Simulation summary

crystal; symmetry; case; theory; elastic strain energy [meV atom⁻¹]; average in-plane stress (tensile positive) [GPa]
Si5C3; P-43m; under biaxial strain of +1.5% in the (001) plane; Tersoff (force field); 6.712; 5.128